Computed values

PET-OMAD-S (machine-learned potential) gives Zr$_4$BN$_3$ (Pm$\bar{3}$m) (remark: without LO-TO splitting) a highest optical phonon frequency at Γ of 596 cm-1.

BEEF-vdW gives TaCo3S4 (P-43m) (remark: not the ground state; doubtful: the cells may be in different spin or electronic states, so their differences needn't come from the stated change; without LO-TO splitting) a highest optical phonon frequency at Γ of 390 cm-1.